First-principles data

Hf0.5Zr0.5O2/SiO2 on a (001)-oriented silicon substrate, mean line of the regular O atoms inside the amorphous Hf0.5Zr0.5O2 in a stack by PBEsol ΔSCF on HSE06 geometries (remark: one small model of the interface; includes this model's interface dipole) → O 1s core-level shift relative to the mean binding energy inside the amorphous SiO2 on the channel's top face -1.44 eV
Ge–Si bond oxidation by H2O2 in aqueous solution for the Ge(OSiH3)3-SiH3 cluster model of SiGe beneath its native oxide, 3 further explicit waters, etchant at 1 mol/L, multistep oxidation by LC-ωPBE-D3(BJ)/SMD//B3LYP-D4 (remark: this method missed its lab check; ωB97M-V's barriers for Ge and SiGe are far above those from measured etch rates) → maximum Gibbs energy rise from the reactants or any minimum to a later transition state at 25 °C 98.6 kJ/mol, log10 of the Eyring rate constant per bond (s⁻¹) at 25 °C and 1 M etchant -4.5